Computed values

crystal & symmetry & method & remark & ΔE relative to P21/m [meV per atom] \\
\hline
VAu & Pm$\bar{3}$m, cubic & RPA@PBEsol & doubtful: it includes the strain energy of another functional's geometry & 126.4 \\